Computed values

PBEsol gives an indium atom occupying a titanium lattice site in thorium titanate in C2/c (dopant: In, 12.5%) a cell spin magnetic moment of 1 μB and a largest atomic spin magnetic moment of 0.140 μB.
PBEsol gives a neutral vacant scandium site (site 2 of 2) in ordered Sc₀.₆Al₀.₄N in C2/m (30-atom simulation cell) (remark: doubtful) a cell spin magnetic moment of 0.474 μB and a largest atomic spin magnetic moment of 0.046 μB.